DFT results

crystal  space group  method  result
AlY₃O₆  No. 148  r²SCAN  bandgap pressure coefficient αP 11.3 meV/GPa; calculated band gap volume deformation potential -1.84 eV; calculated volume deformation potential of the minimum direct band gap -1.84 eV; incompressibility K 162 GPa
OsNa₃O₅  No. 152  r²SCAN  bandgap pressure coefficient αP -2.9 meV/GPa; calculated band gap volume deformation potential 0.15 eV; calculated volume deformation potential of the minimum direct band gap 0.15 eV; d(log moment)/d(log volume) 0.08; incompressibility K 50.2 GPa
Na₅AlP₂O₈F₂  No. 147  r²SCAN  bandgap pressure coefficient αP 75.1 meV/GPa; calculated band gap volume deformation potential -5.64 eV; calculated volume deformation potential of the minimum direct band gap -5.64 eV; incompressibility K 75.1 GPa
β-NaFeO2-type InLiS₂  -  r²SCAN  bandgap pressure coefficient αP 54.8 meV/GPa; calculated band gap volume deformation potential -2.18 eV; calculated volume deformation potential of the minimum direct band gap -2.18 eV; incompressibility K 39.7 GPa
BeSr₂Si₂O₇  No. 113  r²SCAN  bandgap pressure coefficient αP 52.0 meV/GPa; calculated band gap volume deformation potential -5.86 eV; calculated volume deformation potential of the minimum direct band gap -6.07 eV; incompressibility K 113 GPa
GaAgGe₂O₆  No. 15  r²SCAN  bandgap pressure coefficient αP -44.0 meV/GPa; calculated band gap volume deformation potential 2.24 eV; incompressibility K 50.9 GPa
Mn₄P₆N₁₂S  No. 217  r²SCAN  bandgap pressure coefficient αP -21.5 meV/GPa; calculated band gap volume deformation potential 3.30 eV; calculated volume deformation potential of the minimum direct band gap 3.30 eV; d(log moment)/d(log volume) 0.15; incompressibility K 154 GPa
BaZnMnF6  P312  r2SCAN+U  bandgap pressure coefficient αP 1.4 meV/GPa; calculated band gap volume deformation potential -0.08 eV; calculated volume deformation potential of the minimum direct band gap -0.16 eV; d(log moment)/d(log volume) 0.00; incompressibility K 62.0 GPa